Cr2K2O8Pb (R-3m) by r²SCAN => length of lattice vector a 5.697 Å, lattice constant c 20.87 Å
BNi6Sn2 (Fm-3m) by r²SCAN => length of lattice vector a 7.550 Å
MnFeS3 (P21/m) by GGA-PBEsol => length of lattice vector a 5.684 Å, cell parameter along the b axis 3.233 Å, lattice constant c 7.859 Å, density ρ 4.859 g/cc, average nearest-neighbour interatomic distance 2.230 Å, conventional unit cell angle β 101.7 deg
O3SnTa (C2) by r²SCAN => length of lattice vector a 5.306 Å, cell parameter along the b axis 9.180 Å, lattice constant c 7.047 Å, density ρ 6.914 g/cc, average nearest-neighbour interatomic distance 2.029 Å, conventional unit cell angle β 103.3 deg
Co2Sc2Zn, thin film exposing the (100) face, thickness: approx. 10 Å, indexing: ordered cell by GGA-PBEsol => length of lattice vector a 5.166 Å, cell parameter along the b axis 7.424 Å, average nearest-neighbour interatomic distance 2.409 Å, thickness t measured between outermost atomic centres 7.866 Å
IrMo6Pt (Pm-3), Au_Ir, site fraction 1/4 by r²SCAN => length of lattice vector a 4.990 Å, mean distance between the dopant and its 12 nearest neighbours 2.805 Å, ΔV_atom/V_atom 0.398 %
Co7Nb (Fm-3m), Ta_Nb, site fraction 1/4 by r²SCAN => length of lattice vector a 7.168 Å, mean distance between the dopant and its 12 nearest neighbours 2.534 Å, ΔV_atom/V_atom -0.058 %
Al5Sb3Se3 (Pmm2) by r²SCAN => length of lattice vector a 4.165 Å, cell parameter along the b axis 12.47 Å, lattice constant c 6.022 Å
Ru7Rh5 (P-6m2) by GGA-PBEsol => length of lattice vector a 2.693 Å, lattice constant c 25.61 Å
S3SeSnZr (Cm), Br_S (site 4 of 6), 16.7% Br substitution by r²SCAN+D3(BJ) => length of lattice vector a 25.10 Å, cell parameter along the b axis 3.733 Å, lattice constant c 6.603 Å, mean distance between the dopant and its 3 nearest neighbours 2.891 Å, ΔV_atom/V_atom 4.040 %
CoCu2Ni (P3m1), Pd_Co, 11.1% Pd substitution by GGA-PBEsol => length of lattice vector a 2.488 Å, lattice constant c 8.204 Å, mean distance between the dopant and its 12 nearest neighbours 2.535 Å, ΔV_atom/V_atom 1.340 %
RbCuF3 (Cmmm) by r²SCAN => length of lattice vector a 8.407 Å, cell parameter along the b axis 8.408 Å, lattice constant c 3.951 Å